Computed values

Q: What does r²SCAN with semicore states give for an O atom (bonded to 1 In and 3 Zn at 1.95 to 2.14 Å) in a-InZnO (In:Zn = 1:1) (pristine, quenched model 6) (remark: such values missed their lab check; a learned potential made the glass)?
A: The ¹⁷O quadrupole coupling C_Q (eQV_zz/h) is 1.50 MHz.

Task: estimate the transition-state theory with Eckart tunneling on ωB97M-V//ωB97X-D3(BJ) result for the gas-phase addition WO2Cl2 + SiCl(CH3)3 → WO(Si(CH3)3(O))Cl3 (remark: not checked against measurements; may be far slower at low pressure).
Answer: log10(k∞/cm³ molecule⁻¹ s⁻¹) at 100 °C -24.4, log10(k∞/cm³ molecule⁻¹ s⁻¹) at 200 °C -22.5, log10(k∞/cm³ molecule⁻¹ s⁻¹) at 300 °C -21.3 and log10(k∞/cm³ molecule⁻¹ s⁻¹) at 400 °C -20.4

Task: estimate the HSE06 on r²SCAN geometries result for an O atom (bonded to 2 Ga and 2 Zn; 2.60 Å from the defect) at an O vacancy with one H 3.9 Å away (charge +1; as H on metal; the missing O was bonded to 3 Ga; the metals nearest to the vacant site are Ga at 1.8 Å, Ga at 2.1 Å, Ga at 2.4 Å, Ga at 2.9 Å and Ga at 3.2 Å) in a-GaZnO (Ga:Zn = 5:1) (remark: such values missed their lab check; a learned potential made the glass).
Answer: ¹⁷O quadrupole coupling C_Q (eQV_zz/h) -3.63 MHz

Task: estimate the r²SCAN ΔSCF on r²SCAN+rVV10 geometries result for a surface O atom (bonded to H and Al; accepting an H bond from O, donating an H bond to Cl; 0.1 Å below the adsorbate-free surface's top heavy atom) beside reacted SiH2Cl2 (split into ClH2Si (on O) and Cl (with no bond to the surface)) on (0001) face of AlN with three quarters of its outermost aluminum atoms bound to OH and the remainder to H2O (at a coverage of 1.00/nm²) (remark: its lab check passed, but had no case like this; the slab has an unscreened polarization field; the surface is metastable, as it has a lower form; the slab's own field lowers the top's lines by roughly 0.55 eV against the substrate's; other products may be lower).
Answer: O 1s core-level binding energy (CLBE, from the surface's pre-adsorption vacuum level, aligned to one measured peak) 535.98 eV

Q: What does r²SCAN+rVV10 with HSE06 band edges give for copper incorporated on the hafnium sublattice (CuHf) in CdI2-type HfS2 (remark: less sure for a partly filled d or f shell; a lower state may be missing; this method missed its lab check)?
A: The E(−/2−) - E_VBM is 0.96 eV, the E_CBM - E(−/2−) is 0.89 eV, the E(2−/3−) - E_VBM is 1.49 eV and the E_CBM - E(2−/3−) is 0.37 eV.

Task: estimate the r²SCAN molecular dynamics result for one impact of a neutral 5 eV H atom on hydrogen-terminated silicon (100) in the 2×1 reconstruction (one H at each end of every dimer) (perpendicular incidence, target point 0.1 Å from the highest Si, line 0.58 Å from H lying 1.4 Å above the top and 0.10 Å from Si lying at the top, substrate at 0 K, depth zero at the host's highest atom and negative above it) (remark: the total energy wasn't well conserved; one trajectory, not a mean).
Answer: rise in potential energy 0.3 fs into the simulation -0.01 eV, rise in potential energy 2.3 fs into the simulation -0.03 eV, rise in potential energy 4.4 fs into the simulation -0.05 eV, rise in potential energy 6.4 fs into the simulation -0.03 eV, rise in potential energy 8.7 fs into the simulation 1.08 eV and rise in potential energy 11.5 fs into the simulation 2.55 eV

Task: estimate the BEEF-vdW on rev-vdW-DF2 geometries result for an ordered monolayer of the phosphonic acid C18H39O3P (R-PO(OH)2 → RPO3H* + ½ H2, R = octadecyl) on bare W(110) surface (remark: not checked against measurements; a small difference, which magnifies errors).
Answer: ΔE per added molecule (3.54 → 4.04 molecules/nm², ΔE < 0 favorable) -2.7 eV and ΔE per added molecule (4.04 → 4.72 molecules/nm², ΔE < 0 favorable) -3.9 eV

Q: What does r²SCAN-D4//ωB97X-D3(BJ) give for the reactant complex of the gas-phase protolysis IrF6 + CH3C(O)OH → Ir(CH3C(O)O)F5 + HF (quartet) (remark: not checked against measurements; strong spin-orbit coupling is left out)?
A: The H − H(separated reactants) at 298 K is 22.5 kJ/mol.